{"formula": "Fe5SiAs", "sg": "P4/mmm", "case": "-2% biaxial strain in the (001) plane", "xc": "HSE06", "total magnetic moment per atom [μB/atom]": 1.93}
{"formula": "tetragonal Ag3Ti2Hf", "sg": "P4/mmm, tetragonal", "case": "fixed HfTi2Zn3 cell", "xc": "PBEsol", "average DOS within approximately ±0.2 eV of the Fermi level [states/eV per atom]": 1.131, "spin polarization P close to the Fermi level [%]": 10.46, "largest local magnetic moment (spin contribution) [μ_B]": 0.609}